r²SCAN+rVV10 gives CuGaP2Se6 (monolayer, CuInP2S6-type) (relaxed from polar initial geometry, dipole pointing upward) (remark: not checked against measurements; another form is lower than the polar one) a separation of the two outermost atomic planes of 3.40 angstrom, an out-of-plane dipole moment per unit area P_2D (positive upward) of 3.2 pC/m and a change in electrostatic potential from the vacuum below to the vacuum above of 0.361 V.